## chalcopyrite copper aluminum diselenide, +3% equibiaxial strain in (100), other strain components zero
GLLB-SC results
mean electron effective mass: 0.15 electron masses

## cesium tin fluoride (R3c)
DFT (r2SCAN) results
mean electron effective mass: 0.73 electron masses

## C8H4N2Se2 (P21/c)
rVV10 results
remark: doubtful
mean electron effective mass: 6.53 electron masses

## Zr2HfGeS8 (C222)
WC results
remark: doubtful: the gap is so narrow that the bands may be inverted
mean electron effective mass: 0.38 electron masses

## CdSrBaP2 (Cmc21), constrained to the BaSrZnP2 lattice
DFT-PBEsol results
mean electron effective mass: 0.37 electron masses

## Cd3Be2STe4 (Cm)
HISS results
mean electron effective mass: 0.18 electron masses

## BaPbHf2O6 (Pmm2)
vdW-DF-cx results
mean electron effective mass: 0.92 electron masses

## SnInS3 (C2/m), constrained to the InGeS3 lattice
r2SCAN+D3(BJ) results
mean electron effective mass: 0.29 electron masses

## ZnMnF4 (Pnc2)
DFT-PBEsol results
remark: not the ground state
mean electron effective mass: 0.46 electron masses

## ordered In0.8Ga0.2P (I-4)
r2SCAN+SOC results
mean electron effective mass: 0.09 electron masses

## Mo2S2SeTe, sheet, +1.6% biaxial strain in its plane
DFT (LDA) results
mean electron effective mass: 0.51 electron masses

## C6H16O14 (P-1), -1% equibiaxial strain in (001)
HSE06+D3(BJ) results
mean electron effective mass: 0.67 electron masses

## Al3B2Sb5 (I-4m2)
TASK results
mean electron effective mass: 0.26 electron masses

## ordered AgTa0.5Nb0.5O3 (R3)
DFT-PBEsol results
mean electron effective mass: 0.66 electron masses

## triclinic magnesium pyrovanadate, -0.5% uniaxial strain parallel to [010]
DFT (r2SCAN) results
mean electron effective mass: 6.56 electron masses

## C6H10INPbS2 (P-1)
r2SCAN+D3(BJ) results
remark: doubtful
mean electron effective mass: 2.20 electron masses

## C5H4O3 (P21/c), 4 GPa
HSE06+D3 results
remark: doubtful
mean electron effective mass: 2.22 electron masses

## C4H5F2NO2 (P21/c), 4.5 GPa
HSE06+D3(BJ) results
mean electron effective mass: 3.14 electron masses

## GaLuCl6 (C2)
r2SCAN+D3(BJ) results
mean electron effective mass: 1.06 electron masses

## Sn2MgSrO6 (R3)
DFT-PBEsol results
mean electron effective mass: 0.30 electron masses

## Ac2SH4 (R-3m)
TM results
mean electron effective mass: 0.60 electron masses

## PdK2O2 (Cmc21)
DFT (LDA) results
mean electron effective mass: 1.96 electron masses

## Zr3SnBa2O9 (P4/mmm)
DFT (r2SCAN) results
mean electron effective mass: 0.95 electron masses

## C34H22S4 (C2/m), 0.5 GPa
r2SCAN+D3(BJ) results
mean electron effective mass: 1.76 electron masses

## Na4TeO5 (I4)
EV93 results
mean electron effective mass: 0.54 electron masses

## AlGa2BiN4 (Aem2)
DFT-PBEsol results
remark: doubtful: it relaxed to a cell whose proportions differ from the given one's by over 8%
mean electron effective mass: 0.51 electron masses

## hexaiodobenzene (C6I6), -2.25% equibiaxial strain in (001)
r2SCAN+D3(BJ) results
mean electron effective mass: 0.62 electron masses

## tungsten trioxide (Pbcn), -3% equibiaxial strain in (001)
HSEsol results
remark: doubtful
mean electron effective mass: 0.39 electron masses
observed: unstrained WO3 (P21/c): electron mass 0.9 m_e (298 K, approximate value)

## β-gallium(III) selenide (Cc), +3.6% [100]/[010] shear strain
DFT-PBEsol results
mean electron effective mass: 0.13 electron masses

## TlNa4Cl5 (Immm)
vdW-DF-cx results
mean electron effective mass: 1.07 electron masses

## wurtzite-derived Zn2PN3, -2.4% uniaxial strain parallel to [100]
hybrid DFT (HSE06) results
mean electron effective mass: 0.35 electron masses

## Zn3Mg3S4Te2 (P3m1)
hybrid DFT (HSE06) results
mean electron effective mass: 0.21 electron masses